Calculated properties

GaPt6Ba2As (R-3m), Ba_i^×, 30-atom cell, from the pure elements by PET-MAD-S 1.6 (machine-learned potential) => defect formation enthalpy ΔH_f 1.26 eV
TaVO4 (I-4m2), v_O^× (next to 1 Ta and 2 V), 30-atom cell, from the pure elements by r2SCAN meta-GGA => defect formation enthalpy ΔH_f 5.38 eV
CoZr2Si (Pmc21), V_Si^×, 32-atom cell, from the pure elements by DFT (PBEsol) => defect formation enthalpy ΔH_f 3.27 eV
Nb2ZrC3 (Immm), V_Zr^×, 30-atom cell, from the pure elements by HSE06 hybrid DFT (remark: doubtful: it includes the strain energy of another functional's geometry) => defect formation enthalpy ΔH_f 6.54 eV
Cr2Ti6C3N5 (P1), V_Ti^× (site 1 of 6), 32-atom cell, from the pure elements by MACE-MPA-0 (machine-learned potential) => defect formation enthalpy ΔH_f 5.13 eV
NaAlSe2 (C2/m), neutral Se vacancy (4-fold site), 32-atom cell, from the pure elements by HSE06 hybrid DFT => defect formation enthalpy ΔH_f 3.35 eV
Al4Ni2MoTi (Pmm2), Ni_Al^× (next to 6 Al, 4 Mo and 2 Ni), 32-atom cell, from the pure elements by HSE06 hybrid DFT (remark: doubtful: it includes the strain energy of another functional's geometry) => defect formation enthalpy ΔH_f 0.19 eV
Al2CuMo5 (P-4m2), V_Cu^×, 32-atom cell, from the pure elements by PET-OMat-S (machine-learned potential) => defect formation enthalpy ΔH_f 1.56 eV
IrV2Ti (F-43m), v_Ir^×, 32-atom cell, from the pure elements by vdW-DF2 (remark: doubtful: it includes the strain energy of another functional's geometry) => defect formation enthalpy ΔH_f 3.94 eV
Al9Co2Y3 (Immm), V_Al^× (10-fold site), 28-atom cell, from the pure elements by rev-vdW-DF2 (remark: doubtful: it includes the strain energy of another functional's geometry) => defect formation enthalpy ΔH_f 1.76 eV
Cu2GeTe3 (Fdd2), neutral Cu vacancy (site 2 of 3), 24-atom cell, from the pure elements by HSE06 hybrid DFT (remark: doubtful: it includes the strain energy of another functional's geometry) => defect formation enthalpy ΔH_f 0.90 eV
AlIn5 (Cmmm), V_Al^×, 36-atom cell, Al-rich by PET-MAD-S 1.6 (machine-learned potential) => defect formation enthalpy ΔH_f -0.37 eV
IrCs2F6 (Fm-3m), F_i^×, 36-atom cell, from the pure elements by r2SCAN+D3(BJ) (remark: doubtful: it includes the strain energy of another functional's geometry) => defect formation enthalpy ΔH_f -0.49 eV
GaIr4Sc5 (P4/mmm), Sc_Ir^× (site 1 of 2), 40-atom cell, from the pure elements by DFT (PBEsol) (remark: doubtful) => defect formation enthalpy ΔH_f 2.41 eV
Ga6InSb7 (P1), V_Sb^× (site 5 of 7), 28-atom cell, from the pure elements by r2SCAN+D3(BJ) (remark: doubtful: a label or description may not fit the structure that was computed) => defect formation enthalpy ΔH_f 3.17 eV
Mn6B2Si (Immm), V_Si^× (12-fold site), 36-atom cell, from the pure elements by MACE-MPA-0 (machine-learned potential) => defect formation enthalpy ΔH_f 3.21 eV
CsRbCa2Bi2 (P4mm), neutral Bi interstitial, 24-atom cell, from the pure elements by DFT-LDA (remark: doubtful: it includes the strain energy of another functional's geometry) => defect formation enthalpy ΔH_f 0.78 eV
SrB2MnO6 (R-3), Mn_i^×, 40-atom cell, from the pure elements by SCAN+rVV10 (remark: doubtful: it includes the strain energy of another functional's geometry) => defect formation enthalpy ΔH_f 1.45 eV
TiGeO4 (Cm), V_O^× (site 7 of 8), 36-atom cell, from the pure elements by SevenNet-0 (machine-learned potential) => defect formation enthalpy ΔH_f 3.60 eV
La4Cu2O (I4/mmm), neutral La vacancy (next to 1 Cu and 1 O), 35-atom cell, from the pure elements by HSE06 hybrid DFT (remark: doubtful: it includes the strain energy of another functional's geometry) => defect formation enthalpy ΔH_f 1.95 eV
AlInAsSb (P3m1), In_As^× (next to 1 Al and 3 In), 32-atom cell, from the pure elements by SCAN+rVV10 (remark: doubtful: it includes the strain energy of another functional's geometry) => defect formation enthalpy ΔH_f 1.87 eV
IrV11 (C2/m), v_V^× (site 1 of 5), 24-atom cell, V-rich by r2SCAN+SOC (remark: doubtful: it includes the strain energy of another functional's geometry) => defect formation enthalpy ΔH_f 2.72 eV
KBi2SbO6 (R3), neutral K vacancy, 40-atom cell, from the pure elements by OFR2 (remark: doubtful: it includes the strain energy of another functional's geometry) => defect formation enthalpy ΔH_f 3.52 eV
Ga5Ta6 (P63/mmc), V_Ga^× (next to 8 Ta), 44-atom cell, Ta-rich by r2SCAN+D3(BJ) => defect formation enthalpy ΔH_f 2.58 eV